Computed values

When Sn<sub>4</sub>SO<sub>2</sub>Se<sub>3</sub>Te<sub>2</sub> (space group Pm, no. 6) is calculated with PBEsol (remark: doubtful: it includes the strain energy of another functional's geometry), the energy of mixing from Sn4S3Se3Te2 and Sn4O3Se3Te2 in the Pm structure is 4.394 meV/atom.